According to DFT-HSE06, a Mn_V center (site 1 of 3) in Ba1 O8 V3 in P21/m (sublattice concentration 1/12) (remark: doubtful) has a theoretical widest gap near the Fermi level of 1.018 eV.